First-principles data

At the r2SCAN with HSE06 band edges level, Pt$_{\mathrm{Ti}}$ in anatase titania (I4$_{1}$/amd) (in the growth that favours it most, with chemical potentials relative to the elements of 0 eV for Pt and -7.8 eV for Ti) (remark: not checked against measurements) shows an E$_{f}$(q = +3, E$_{F}$ = E$_{VBM}$) of -1.71 eV, an E$_{f}$(q = +2, E$_{F}$ = E$_{VBM}$) of -0.96 eV, an E$_{f}$(q = +1, E$_{F}$ = E$_{VBM}$) of 0.15 eV, an E$_{f}$(q = 0, E$_{F}$ = E$_{VBM}$) of 1.45 eV, an E$_{f}$(q = -1, E$_{F}$ = E$_{VBM}$) of 4.85 eV and an E$_{f}$(q = -2, E$_{F}$ = E$_{VBM}$) of 7.99 eV.